formula & system & functional & remark & result \\
\hline
Mo at the Σ7 (321)[-111] symmetric tilt grain boundary in fcc Rh & 1.23 solute atoms per nm² & DFT-PBEsol & the same calculation in r2SCAN missed its lab check; the solute's site lies off the boundary plane & energy change on moving the solute from its most stable bulk Rh site to the most stable segregation site (negative if bound) -0.02 eV \\
Pb diffusion along the coincident-site Rh(111)/Al$_{2}$O$_{3}$(0001) heterointerface (Al-terminated α-Al$_{2}$O$_{3}$) & 3:1 lattice match, 30° rotation, strains of -2.2% and -2.2% in Al$_{2}$O$_{3}$ & DFT-PBEsol & the same calculation in r2SCAN missed its lab check; an idealized interface; the cell's two interfaces act on each other across the thin layer & ΔE$_{seg}$ (reference: most stable solute site in bulk Rh, negative = segregation favored) -1.19 eV \\